Formula & Case & Functional & Rise of the MgCl (at 7.74 fs) [Å] & Rise of the MgCl (at 15.67 fs) [Å] & Rise of the MgCl (at 23.95 fs) [Å] & Rise of the MgCl (at 32.64 fs) [Å] & Rise of the MgCl (at 43.32 fs) [Å] & Rise of the MgCl (at 54.63 fs) [Å] \\
\hline
initially bare MgO(100), then modified (O replaced by 2 Cl: 0.7 per nm²) & recoil ejection of MgCl from the surface, kick along the outward normal to the group MgCl as a whole with ligands that it shared with its neighbours, which has 4 Mg-O and 3 Cl-Mg bonds to the surface and whose Mg lies 2.45 Å below the highest atom, 1.41 nm² cell at 0 K, one trajectory after a recoil of 15.18 eV & r²SCAN molecular dynamics & 0.540 & 1.06 & 1.56 & 2.04 & 2.56 & 3.03 \\